crystal	space group	system	method	result
ordered PbS0.5Te0.5	C2/m	ordered variant in C2/m	DFT-PBEsol	calculated electronic band gap 0.4 eV
TaNbC	P3m1	-	DFT (r2SCAN)	formation energy -0.7 eV atom⁻¹
BaCu2PAs	P4mm	-	PET-OMAD-S (machine-learned potential)	formation energy -0.3 eV atom⁻¹
ZrSi3O8	P3m1	-	DFT-PBE	average electron effective mass 0.82 mₑ
AlBN2	P-6m2	-	optB88-vdW	average volume per atom 11 Å³/atom
ordered Si0.25Ge0.75	P-6m2	uniaxial strain ε = -1% along [1-100]	GFN1-xTB (tight binding)	average volume per atom 24 Å³/atom
β-indium monoselenide	P63/mmc	under 2 GPa	PBE+D4	G_VRH 18.02 GPa; Young's modulus E in the Hill approximation 47.18 GPa; elastic constant C11 72.79 GPa; elastic constant C12 30.39 GPa; elastic constant C13 23.43 GPa
Li5ZrNAs2	P4/mmm	-	DFT-PBEsol	DOS near E_F (about ±0.2 eV) 0.109 states/eV per atom; G_VRH 46.53 GPa; Young's modulus E in the Hill approximation 113.1 GPa; elastic constant C11 131.8 GPa; elastic constant C12 28.34 GPa; elastic constant C13 18.00 GPa
calcite-type iron carbonate	-	cell parameters taken from MnCO3	DFT (LDA)	magnetic moment 0.0 μB per atom
NbPBr	P-6m2	biaxially strained by -1% in the (0001) plane	PBE+D3(BJ)	out-of-plane strain ε_⊥ for the (0001) orientation 0.549 %
ordered PtGe0.5Si0.5	P21/m	-	PET-OMat-S (machine-learned potential)	incompressibility 154 GPa
Li2TaSbO6	R-3	-	DFT-PBE	G_VRH 102.5 GPa; Young's modulus E in the Hill approximation 249.6 GPa; elastic constant C11 271.1 GPa; elastic constant C12 57.43 GPa; elastic constant C13 99.52 GPa